ZnIn2GeO6 [R3] by PBEsol -> cell volume per atom 11 Å³/atom
ScRuGe [P-62m] by HSE06 -> computed bandgap 0.0 eV
ordered Zn₀.₅Cd₀.₅HOCl [No. 156] by PBEsol -> bulk modulus B_0 42 GPa
RbCd₄P₂As [No. 166] by r2SCAN (remark: without LO-TO splitting) -> highest Γ-point phonon frequency 271 cm⁻¹
Al₃GaGeSb₂Te [No. 8] by WC (remark: doubtful: it includes the strain energy of another functional's geometry) -> mixing energy relative to Ga₄GeSb₂Te and Al₄GeSb₂Te in the I-42m structure 1.978 meV/atom
AgCuIn₂Se₄ [No. 121] by PBEsol -> formation energy per atom -0.4 eV per atom
LiRhS₂ [No. 164] by r2SCAN -> electron effective mass m* 0.60 mₑ
PbBeZn₂S₄ [No. 156] by HSE06 (remark: without LO-TO splitting) -> highest Γ-point phonon frequency 533 cm⁻¹